| Compound | Space group | System | Theory | Remark | Result | observed |
|---|---|---|---|---|---|---|
| Ba4Pd3Si16As4 | P-43n, No. 218 | - | r2SCAN | - | ΔHf -0.4 eV per atom | - |
| AlGe | Pmma, No. 51 | - | r2SCAN | - | ΔHf 0.1 eV per atom | - |
| HgGa2SiAs4 | I-42m, No. 121 | - | r2SCAN+rVV10 | - | net magnetic moment μ 0.0 μ_B/atom | - |
| YScSi2O4N2 | C2/c, No. 15 | - | r2SCAN | - | modulus of rigidity 98 GPa; elastic modulus (E) 244 GPa | - |
| GaHfNbO6 | I-4 | gap: HSE06, wavelength: 196, period: 102, width: 30, height: 152 | r2SCAN with the gap of HSE06, with independent particles | - | optical constant n of the film at a wavelength of 196 nm 2.21; extinction coefficient κ of the film at a wavelength of 196 nm 1.16 | - |
| B3 beryllium sulfide | - | - | r2SCAN+rVV10 | - | crystal density 2.37 g/cm3; E_hull (compound itself excluded from the hull) -1241 meV per atom; crystal binding energy relative to isolated atoms 4.71 eV per atom | density = 2.36 g/cm³ (ZnS type), cohesive energy = 200 kcal/mol, or 4.34 eV per atom (four-coordinate structure) |
| Ba4ScCrW2O12 | R-3m | - | SCAN | - | ΔHf -3.0 eV per atom | - |
| SrIn | Fdd2 | - | r2SCAN | - | width of the energy window where the principal components of Re ε differ in sign 0.00 eV; chroma √(a*² + b*²) 2; L* value 82; color coordinate a* 0.00; yellowness (b*) 2; flat-surface absorptance averaged over the solar spectrum 41 % | - |
| Ho3Fe6Cu2Sn4 | P63mc, No. 186 | - | PBEsol | 4f moments left out | maximum magnetic moment on an individual atom 2.09 μB; saturation magnetization 0.00 T; absolute DOS spin polarization at EF 0.00 %; min(E_non-FM) − EFM -7 meV per magnetic atom | - |
| MnFe2TiO6 | R-3, No. 148 | - | r2SCAN+U | - | bulk modulus B 189 GPa | - |
| Zn2SnSi2As2Se | P-4m2 | (113) surface | r2SCAN | - | surface energy σ 0.7 J/m² | - |
| Cr3CoBe3B2 | P-62m, No. 189 | - | PBEsol | - | bulk modulus B 241 GPa | - |
| ordered ZnSn0.5Ge0.5P2 | I-4, No. 82 | - | HSE06 | - | theoretical Eg^dir 2.01 eV | - |
| KGa3Al2SnP6 | P63mc, No. 186 | - | Boltzmann equation in the hybrid HSE06 | - | off-diagonal share of the lattice thermal conductivity at 300 K in an HSE06 BTE calculation 0.81 %; mean phonon Γ/ω (HSE06, 300 K) 0.6 %; average κL at 300 K (HSE06, BTE) 11.98 W/m·K | - |
| Li5AuTa2Te8 | P-42m | - | r2SCAN | - | bulk modulus B 10 GPa | - |
| SrCu2O4 | Ibam, No. 72 | temperature: 300 | Boltzmann equation in r2SCAN+U | - | average lattice thermal conductivity at 300 K from the Boltzmann transport equation with r2SCAN+U 10.53 W/m·K; r2SCAN+U BTE phonon thermal conductivity κph in the direction of poorest heat conduction at 300 K 4.28 W/m·K; lattice thermal conductivity anisotropy κ_max/κ_min at 300 K (r2SCAN+U, BTE) 5.21; mean fractional phonon linewidth ⟨Γ/ω⟩ at T = 300 K from r²SCAN+U 1.5 %; off-diagonal share of the phonon thermal conductivity at 300 K (Hubbard-corrected r2SCAN) 4 % | - |